formula, space group, system, theory, result
ordered GaP₀.₂As₀.₆Sb₀.₂(010) slab, #44, 8.1-Å-thick slab, DFT (r2SCAN), mean distance to the nearest neighbour 2.431 Å; distance between the film's outermost nuclei 6.964 Å; shortest distance between two atoms 2.325 Å
FrLuS2, P63/mmc, "(11-20) surface, 6.0 Å film", hybrid DFT (HSE06), mean distance to the nearest neighbour 2.806 Å; distance between the film's outermost nuclei 5.509 Å; shortest distance between two atoms 2.536 Å
CoIr₄(0001) slab, #166, 10.8-Å-thick slab, DFT (PBEsol), mean distance to the nearest neighbour 2.609 Å; distance between the film's outermost nuclei 8.459 Å; shortest distance between two atoms 2.560 Å
TmPd2Sn, Fm-3m, "(110) surface, 4.7 Å film", DFT (PBEsol), mean distance to the nearest neighbour 2.727 Å; distance between the film's outermost nuclei 2.998 Å; shortest distance between two atoms 2.705 Å
Ni₂Co, -, "(001)-oriented slab, thickness ≈ 12 Å, indexed as {111} in the underlying cubic cell, Cu substituted for the outermost Ni", DFT (PBEsol), mean distance to the nearest neighbour 2.409 Å; height between the outermost atoms 10.14 Å; distance from a replaced site to the nearest atom of the rest of the film 2.444 Å
PtTe₅(100) slab, #65, 8.2-Å-thick slab, DFT (r2SCAN), mean distance to the nearest neighbour 2.756 Å; distance between the film's outermost nuclei 6.816 Å; shortest distance between two atoms 2.546 Å
Ca2Cu2PAs, P-6m2, "(11-20) surface, 6.1 Å film", DFT (r2SCAN), mean distance to the nearest neighbour 2.479 Å; distance between the film's outermost nuclei 4.464 Å; shortest distance between two atoms 2.238 Å
Sn₂InPd₂RhY₃(010) slab, #38, 6.6-Å-thick slab, DFT (r2SCAN), mean distance to the nearest neighbour 2.836 Å; distance between the film's outermost nuclei 5.003 Å; shortest distance between two atoms 2.745 Å
Pt3Au2Cu4, C2/m, "(100) surface, 8.0 Å film", DFT (r2SCAN), mean distance to the nearest neighbour 2.597 Å; distance between the film's outermost nuclei 6.622 Å; shortest distance between two atoms 2.573 Å
Zn₂AgSc(110) slab, #216, 9.0-Å-thick slab, DFT (r2SCAN), mean distance to the nearest neighbour 2.729 Å; distance between the film's outermost nuclei 7.447 Å; shortest distance between two atoms 2.689 Å
SnZn₂Mg₃(110) slab, #123, 4.7-Å-thick slab, DFT (r2SCAN), mean distance to the nearest neighbour 2.785 Å; distance between the film's outermost nuclei 3.462 Å; shortest distance between two atoms 2.649 Å
Hf4VN4, I4/m, "(100) surface, 3.4 Å film", DFT (PBEsol), mean distance to the nearest neighbour 2.059 Å; distance between the film's outermost nuclei 2.930 Å; shortest distance between two atoms 1.985 Å
PtTiBa(101) slab, #129, 11.6-Å-thick slab, DFT (r2SCAN), mean distance to the nearest neighbour 2.782 Å; distance between the film's outermost nuclei 10.23 Å; shortest distance between two atoms 2.419 Å
ordered SrMg₀.₈Zn₀.₂(101) slab, #123, 4.0-Å-thick slab, DFT (PBEsol), mean distance to the nearest neighbour 3.330 Å; distance between the film's outermost nuclei 2.956 Å; shortest distance between two atoms 3.193 Å
TaZrC, -, "(110)-oriented slab, ~9 Å thick, indexed on the ordered crystal's axes, outermost C replaced by Si", DFT (PBEsol), mean distance to the nearest neighbour 2.216 Å; height between the outermost atoms 8.898 Å; distance from a replaced site to the nearest atom of the rest of the film 2.547 Å
Cd₂Rb₂OSe₂(010) slab, #12, 10.6-Å-thick slab, hybrid DFT (HSE06), mean distance to the nearest neighbour 2.458 Å; distance between the film's outermost nuclei 9.149 Å; shortest distance between two atoms 2.033 Å
Co₄LaCaGe₄(101) slab, #123, 7.4-Å-thick slab, DFT (r2SCAN), mean distance to the nearest neighbour 2.381 Å; distance between the film's outermost nuclei 6.461 Å; shortest distance between two atoms 2.174 Å
Au₂EuGe₂(100) slab, #139, 6.6-Å-thick slab, DFT (PBEsol), mean distance to the nearest neighbour 2.691 Å; distance between the film's outermost nuclei 4.913 Å; shortest distance between two atoms 2.530 Å
Pb2CdSeTe2, P3m1, "(11-20) surface, 6.6 Å film", hybrid DFT (HSE06), mean distance to the nearest neighbour 2.807 Å; distance between the film's outermost nuclei 4.927 Å; shortest distance between two atoms 2.540 Å
L12 In₃Yb(111) slab, -, 13.2-Å-thick slab, DFT (r2SCAN), mean distance to the nearest neighbour 3.228 Å; shortest distance between two atoms 3.203 Å
SnCs₂Cl₄Br₂(100) slab, #139, 3.8-Å-thick slab, hybrid DFT (HSE06), mean distance to the nearest neighbour 2.729 Å; distance between the film's outermost nuclei 3.438 Å; shortest distance between two atoms 2.461 Å
SnNi₂As(001) slab, #59, 6.5-Å-thick slab, DFT (r2SCAN), mean distance to the nearest neighbour 2.370 Å; distance between the film's outermost nuclei 4.942 Å; shortest distance between two atoms 2.278 Å
Zn₂ScBa(110) slab, #123, 5.0-Å-thick slab, DFT (r2SCAN), mean distance to the nearest neighbour 2.877 Å; distance between the film's outermost nuclei 3.400 Å; shortest distance between two atoms 2.655 Å
Zn₂AgSc₄Mg(11-20) slab, #166, 7.2-Å-thick slab, DFT (r2SCAN), mean distance to the nearest neighbour 2.861 Å; distance between the film's outermost nuclei 5.545 Å; shortest distance between two atoms 2.781 Å